First-principles data

- clean (100) surface of TiN, reaction BuPO3H2 → O2P(OH)Bu* + H* (by O-H scission, with the H going to the surface's N; BuPO3H2 = butylphosphonic acid), 1.16 nm² supercell, gas pressure 10 Pa: transition-state theory on r2SCAN+rVV10 (remark: this method missed its lab check on sticking probabilities; no saddle was found; the adsorbed molecule has all but reacted; the product can fall back, so it assumes a further step that takes 1 s) log10(r_net / s⁻¹) per site at 150 °C, competing reactions neglected 4.3, log10(r_net / s⁻¹) per site at 250 °C, competing reactions neglected 4.3, log10(r_net / s⁻¹) per site at 350 °C, competing reactions neglected 4.2, log10(r_net / s⁻¹) per site at 450 °C, competing reactions neglected 2.7
- Si in Fd-3m, no. 227, Se_Si at the (111) intrinsic stacking fault, 0 charge state, referenced to the corresponding site in the bulk: PBEsol on rescaled r2SCAN geometries (VASP) (remark: not checked against measurements) E_site at d = 0.4 Å from the fault center (hexagonal layer) -0.163 eV, E_site at d = 2.8 Å from the fault center (hexagonal layer) 0.075 eV
- GaN, defect pair of a vacancy on the N sublattice and substitutional Ge on the Ga site, charge 0, atom: Ga with 3 N at 1.96 to 1.98 Å, 1.8 Å from the defect: r2SCAN ΔSCF (remark: such values missed their lab check, which had only other elements) Ga 2p binding energy shift with respect to the pristine bulk -0.15 eV, initial-state Ga 2p binding-energy shift with respect to the pristine crystal 0.36 eV, final-state term of the Ga 2p CLS (referenced to the defect-free bulk) -0.51 eV
- gaseous RhOI, name: iodooxorhodium: B2GP-PLYP-D3(BJ)//ωB97X-D3(BJ) (remark: not checked against measurements; probably a little low, as the bonds to iodine come out too short) vertical photodetachment energy of the anion 3.28 eV